DFT results

Formula & Space group & Functional & Formation energy from the elements [eV per atom] \\
\hline
Sb4 Se3 Te3 & C2/m, monoclinic & DFT (PBEsol) & -0.2 \\